Computed values

## 2H-MoTe2 (P63/mmc) with Ge on 2.08% of the Te sites (5.4×10²⁰ cm⁻³), bulk layered crystal, periodic array of neutral dopants, at the undoped r2SCAN+rVV10 lattice, no spin-orbit coupling
TASK on r2SCAN+rVV10 geometries results
remark: not checked against measurements
energy shift on doping of the lowest component of the split conduction band minimum: -0.031 eV
spectral weight of the lowest CBM-derived level: 69 %
change in energy on doping of the second-lowest level arising from the conduction band edge splitting: 0.033 eV
spectral weight of the first excited sublevel of the split conduction band minimum (CBM): 17 %

## OH⁻-induced Si-H bond rupture in the Si(GeH3)3-H cluster of SiGe, with N(CH3)4⁺, in water, with 3 extra water molecules treated explicitly, 1 mol L⁻¹ preassembled etchant, via an associative pathway
ωB97M-V/C-PCM//B3LYP-D4 results
remark: this method missed its lab check
ΔG of the reactant complex vs. separated reactants (25 °C): 36.4 kJ mol⁻¹
activation free energy from the separated reactants to the first transition state (Si–O bond formation) at 25 °C: 39.0 kJ mol⁻¹
free energy of the adduct intermediate relative to the isolated reactants at 25 °C: 8.7 kJ mol⁻¹
free energy of the second transition state (Si–H bond breaking and hydrogen transfer) with respect to the isolated reactants at 25 °C: 85.5 kJ mol⁻¹
Gibbs free energy of the product complex relative to the separated reactants at 25 °C: -68.0 kJ mol⁻¹

## monoclinic hafnia, Nb(Hf)-Si(Hf) associate, charge -1, C1 symmetry, atom: the defect's Si, with 5 O as neighbours
RPBE at r2SCAN's lattice results
Einstein frequency along the stiffest axis (all other atoms fixed): 502 cm⁻¹

## non-crystalline In-Ga oxide of metal composition In:Ga = 2:1, O atom (bonded to 3 In and 1 Ga at 2.06 to 2.24 Å), sample 4, generated by quenching, no defect introduced
r²SCAN results
remark: such values missed their lab check; a learned potential made the glass
¹⁷O quadrupolar coupling constant C_Q: -1.88 MHz
EFG tensor asymmetry: 0.43

## amorphous Al2O3 film on amorphous InGa3Zn2O8, Al atom (bonded to 4 O at 1.74 to 1.83 Å; 2.7 Å from the defect's centre; 2.7 Å into the amorphous Al2O3 from the interface) at an O vacancy with added 2 H (charge +4; 0.4 Å into the amorphous Al2O3 from the interface) in a stack
r2SCAN ΔSCF on HSE06 geometries results
remark: atoms' shifts narrowly missed their lab check; one small model of the interface; includes a wider rearrangement of the stack; an unsure alignment; the passivant doesn't stay bonded at the defect; the frozen core made Al's shifts 12% off in test molecules
Al 2p chemical shift relative to the same atom in the absence of the defect: 1.62 eV

## β-phase Si3N4 (10-10) surface functionalized with NH2 at 4.5 groups/nm² and NH at 4.5 groups/nm², etch step (*N)3Si(NH2) + HF(g) + HF(g) → (*N)3SiF + HF(g) + NH3(g) (HF replacing NH2, with a second HF as the proton's relay), supercell cross-section 1.32 nm²
rev-vdW-DF2//r2SCAN+rVV10 results
remark: not checked against measurements; a proton is already shared or passed in the adsorbed state
ΔE_ads of the co-adsorbed reactant pair (negative if favorable): -1.92 eV

## wurtzite aluminum nitride [#186], Ca(Al)-Sc(Al) associate, charge 0, spin 1/2, about C1 symmetry, nucleus: Ca with 4 N at 2.18 to 2.23 Å, part of the defect, 2.23 Å from the atom with the most spin
PBEsol on HSE06 geometries results
eQV_zz/h for ⁴³Ca: -3.52 MHz
integrated spin magnetization in the atom's Voronoi volume: 0.046 electrons

## HZO [#7], La(Zr)-Sc(Hf) associate, polar orthorhombic phase, Hf and Zr in alternate (001) planes, charge -1, spin 1/2, about C1 symmetry, nucleus: La with 8 O at 2.30 to 2.93 Å, part of the defect, 2.31 Å from the atom with the most spin
PBEsol on HSE06 geometries results
remark: this charge is never the stable one; the isotropic part lacks core polarization
¹³⁹La Fermi contact hyperfine coupling: 94.0 MHz
lanthanum-139 axial hyperfine parameter b (with A∥ = a + 2b): 52.6 MHz

## amorphous-phase TiSi2O6, one NO molecule, at one cell's bottleneck, in a ring of 3 Ti, 4 Si and 7 O atoms, centred 2.12 Å from the nearest atom of the undisturbed glass, closest contact O to O 2.47 Å
r2SCAN+rVV10 results
remark: a learned potential made the glass; the search can miss sites where the gas takes an electron or reacts; the top is approximate, as no saddle converged
distance covered in the barrier-crossing hop: 5.2 Å
max. net displacement of a matrix atom in the diffusion jump: 0.4 Å
single-hop migration barrier from the shallower site (coarser settings): 0.64 eV
ETS − E(deeper site) for that single hop at coarser settings: 0.87 eV

## the aqueous cleavage of the Si-N bond of Si(CH3)3-NHSiH3 (a cluster model of SiCN) by HO2⁻ (keeping its O-O bond), 3 further explicit waters, etchant at 1 mol/L, direct path with no adduct
LC-ωPBE-D3(BJ)/SMD//B3LYP-D4 results
remark: this method missed its lab check; the change with temperature is unreliable; ωB97M-V's Si-N barriers are far below those from measured etch rates
log10 of the Eyring rate constant per bond (s⁻¹) at 80 °C and 1 M etchant: -1.7

## OH adsorbate on the Mo(321) slab with a pre-existing adlayer of 2.4 Cp rings/nm², cell cross-section 1.67 nm^2
rev-vdW-DF2 results
remark: the layer rearranges into a lower form than its reference
smallest bond length between O of the adsorbate and Mo of the surface: 2.12 Å
adsorbate O–H bond length: 0.98 Å

## alpha-quartz SiO2 [P3221], Hf on Si's site next to interstitial O, charge +2, spin 1, about C1 symmetry, nucleus: O with 1 Si at 1.62 Å and 1 Hf at 1.93 Å, 2.57 Å from the atom with the most spin
r2SCAN on HSE06 geometries results
¹⁷O quadrupole coupling constant: -2.97 MHz
integrated spin magnetization in the atom's Voronoi volume: 0.044 electrons

## gas-phase dissociation Hf(NMe2)3(OEt)⁺ → Hf(NMe2)2(OEt) + NMe2⁺ (rearranged)
ωB97M-V//ωB97X-D3(BJ) results
remark: not checked against measurements
D(0 K): 2.87 eV

## hydroxylated wurtzite ZnO(0001), with 5.6 bridging OH per nm², ordered monolayer of the silanetriol C8H20O3Si (O-H* + R-Si(OH)3 → O-Si(OH)2R* + H2O, R = octyl), areal density 3.7 nm⁻², 2-molecule supercell
rev-vdW-DF2 results
remark: this kind of calculation missed its lab check; the polar slab has an unscreened field; such changes were mostly too negative; the silanes aren't cross-linked; protons moved, so the layer isn't quite the equation's product; includes a rearrangement of the surface
work function shift relative to the uncoated surface, from the vacuum potential step in the absence of band bending: 2.15 eV

## Si-doped GaAlAs2 (P-4m2, 3.12% of Ga sites substituted, 3.4×10²⁰ cm⁻³), ordered alloy supercell, periodic charge-neutral doping, pristine r2SCAN lattice constants, SOC not included
LAK on r2SCAN geometries results
remark: not checked against measurements
Fermi energy measured from the bottom of the conduction band for rigid filling of the undoped host bands with as many electrons: 0.314 eV
electronic density of states at EF from the undoped band structure, rigidly filled with the same number of conduction electrons: 3.6e+21 per eV per cm³

## SiH3N(CH3)2 adsorbed on Co/Si-terminated CoSi(100) precovered with 2.6 acac per nm², 1.56 nm² cell, acac: acetylacetonate
RPBE//rev-vdW-DF2 results
remark: the same calculation in rev-vdW-DF2 missed its lab check on clean surfaces; it may split as it lands
adsorption energy E_ads (negative = bound): 0.18 eV

## 4H-silicon carbide, Be(Si)-Cl(C) associate, 4H, q = +1, sites: C (4 Si at 1.89 Å) and Si (4 C at 1.89–1.90 Å)
r²SCAN results
avg. Bader charge (2 Si sites, 3.5 Å from defect center): 2.74 e
avg. Bader charge (2 Si sites, 3.7 Å from defect center): 2.73 e
avg. Bader charge (3 C sites, 4.1 Å from defect center): -2.73 e

## H3PO4-promoted hydrolysis of the boron–nitrogen bond of B(NH2)(OH)-NHB(NH2)2, a cluster model of BN, in water, associative pathway, 3 additional explicit waters, etchant concentration 1 mol/L
LC-ωPBE-D3(BJ)/SMD//B3LYP-D4 results
remark: this method missed its lab check; the change with temperature is unreliable; probably overstates the barrier, as another protonated group would leave first
log10 of the Eyring rate constant per bond (s⁻¹) at 80 °C and 1 M etchant: 6.5
log10 of the Eyring rate constant per bond (s⁻¹) at 160 °C and 1 M etchant: 5.5

## copper (111) after deposition of 9.1 Cl per nm² onto the bare surface, one impact of a neutral 50 eV Ar atom, incident along the normal, aimed at a point 0.1 Å from the highest atom, which is Cl, on a line that passes 0.11 Å from Cl 1.6 Å above the top and 1.10 Å from Cu 0.4 Å below the top, slab at 0 K, at the moment of the greatest force on the projectile
PBEsol on r2SCAN geometries results
remark: not checked against measurements; one trajectory, not a mean
potential energy with respect to the substrate at rest and the projectile at infinite separation: 24.03 eV

## In-Ga-Zn oxide (amorphous, 3:2:1 metal atomic ratio), O atom (of a hydroxyl; neighbours Ga at 1.93 Å (which has 4 O), In at 2.15 Å (5 O), In at 2.52 Å (6 O); H at 0.996 Å; 1.0 Å from the defect) at an O vacancy holding two H (charge +2; as one H on metal and a hydroxyl; the missing O was bonded to 3 In and 1 Ga; nearest metals In at 2.1 Å, In at 2.2 Å, Ga at 2.4 Å, In at 2.4 Å and Ga at 3.7 Å)
HSE06 on r2SCAN geometries results
remark: such values missed their lab check; a learned potential made the glass
¹⁷O quadrupolar coupling constant C_Q: -4.44 MHz
EFG tensor asymmetry: 0.49

## reconstructed clean C54-TiSi2(001) after adsorption of 15.3 F per nm², reaction F(g) → F(surface), 1.57 nm^2 surface supercell
rev-vdW-DF2//r2SCAN+rVV10 results
remark: not checked against measurements; a rebuilt layer, which a real surface needn't reach
mean ΔE_rxn from zero up to this coverage: -5.32 eV

## cubic SiC (3C, F-43m) doped with 7.6×10²⁰ cm⁻³ Se (1.56% of the C sites), periodic dopants in the neutral charge state, lattice vectors of the r2SCAN-relaxed undoped host, spin-orbit effects omitted
LAK on r2SCAN geometries results
remark: not checked against measurements
rms electron–impurity matrix element times supercell volume at momentum transfer 1.44 Å⁻¹, 0.00 eV from the band edge: 220 eV Å³

## P-4m2 InAlP2 doped with 1.4×10^21 cm^-3 S on P sites (6.25% substitution), ordered alloy supercell, periodic charge-neutral doping, pristine r2SCAN lattice constants, SOC not included
LAK on r2SCAN geometries results
remark: the same calculation in HSE06 missed its lab check; the sampled k-points may miss some valleys
m*_opt (undoped host + jellium, same electron concentration): 0.490 m0
unscreened ħω_p (undoped host, same electron count, jellium background): 1.96 eV

## anatase (titanium dioxide), Mn(Ti) center, charge +1, spin 2, about Cs symmetry, nucleus: Ti with 6 O at 1.91 to 1.99 Å, 3.0 Å from the atom with the most spin
PBEsol on HSE06 geometries results
remark: hardly checked against measurements for such a metal; a lower, rearranged state exists; a state with opposed spins is lower; the ground state is unsure; not a gapped ground state in this method
⁴⁷Ti isotropic hyperfine coupling constant: -1.30 MHz
⁴⁷Ti anisotropic hyperfine coupling b (A∥ = a + 2b): -0.20 MHz

## c-silicon, Cl(i) center, charge 0, spin 1/2, about C2 symmetry, nucleus: Si with 4 Si at 2.34 to 2.36 Å, 5.43 Å from the atom with the most spin, mean of 2 alike
r2SCAN on HSE06 geometries results
remark: the cell is far too small for this state; sensitive to the k-mesh; the isotropic part lacks core polarization
isotropic hyperfine constant a(²⁹Si): -19.8 MHz
anisotropic ²⁹Si hyperfine constant b (A∥ = a + 2b): -0.90 MHz

## zinc-blende GaP [F-43m], vacancy of Ga next to interstitial H, charge -1, spin 1/2, about Cs symmetry, nucleus: Ga with 4 P at 2.34 to 2.39 Å, 5.83 Å from the atom with the most spin, mean of 2 alike
PBEsol on HSE06 geometries results
integrated spin magnetization in the atom's Voronoi volume: 0.014 electrons

## TiO2 in the rutile structure with Ga on 2 of the Ti sites and 1 O site left vacant in 8 formula units, lowest-energy configuration found, (110) film epitaxially strained to SnO2, space group P1, axes of the ideal rutile cell with a ≤ b
LDA results
remark: not checked against measurements; for one orientation of the dopants; the film keeps a shear from its dopants' order
unit-cell dimension a: 4.498 Å
b: 4.544 Å
unit-cell dimension c: 3.192 Å

## reaction AlH3(N(CH3)3)* → AlH2(N(CH3)3)* + H* on Ir(111) precovered with 2.5 Me-amd per nm², 1.61 nm² cell, Me-amd: N,N'-dimethylacetamidinate
RPBE//rev-vdW-DF2 results
remark: it may split as it lands
activation energy from the adsorbed reactant: 0.79 eV

## (Li, Hf)-codoped w-AlN with Li on 8.33% and Hf on 16.7% of cation sites, zero external stress, single Al36Hf8Li4N48 SQS cell, concerted ferroelectric switching via layered hexagonal geometry
r2SCAN+rVV10 results
volume per cation site at the transition state: 21.21 Å³
c/a ratio in the transition-state geometry: 1.289
calculated Eg (at the transition state): 1.93 eV

## In-Ga-Zn oxide (amorphous, 3:1:1 metal atomic ratio), Zn atom (with a share of the trapped electrons; neighbours O at 2.00, 2.02 and 2.07 Å; nearest metal In at 2.60 Å; 4.19 Å from the defect) at interstitial H (charge -1; as a hydroxyl; nearest metals Zn at 2.4 Å, In at 2.6 Å, Ga at 2.6 Å, In at 2.7 Å and In at 2.9 Å)
LAK on r2SCAN geometries results
remark: such values missed their lab check; a learned potential made the glass; metals trap two of the electrons, and in HSE06 such forms are almost never as stable as charge +1; includes a lasting rearrangement of the glass; the sign means little, as η is near 1
⁶⁷Zn quadrupolar coupling constant C_Q: -17.6 MHz
EFG tensor asymmetry: 0.92

## amorphous In-Ga-Zn oxide (In:Ga:Zn = 2:1:2), O atom (bonded to 2 In, 1 Ga and 1 Zn; 2.86 Å from the defect) at an O vacancy holding one H (charge +1; as H on metal; the missing O was bonded to 2 Ga and 1 Zn; nearest metals Ga at 1.7 Å, Zn at 2.1 Å, Ga at 2.8 Å, Zn at 2.9 Å and In at 3.4 Å)
r²SCAN results
remark: not checked against measurements; a learned potential made the glass; includes a lasting rearrangement of the glass; without the cell's charged background, about 0.2 eV higher per unit of positive charge; with the core hole its sign may differ
ΔEB(O 1s, initial state) with respect to the pristine-film O average: -0.25 eV
initial-state O 1s core-level shift (CLS) from the same atom's binding energy in the pristine structure: 0.17 eV

## wurtzite gallium nitride [#186], Be(Ga)-Be(i) associate, charge +1, Cs symmetry, local vibrational mode: the 3rd highest of 10
PBEsol at r2SCAN's lattice results
remark: may lie within the host's longitudinal optical band
harmonic frequency ω: 747 cm⁻¹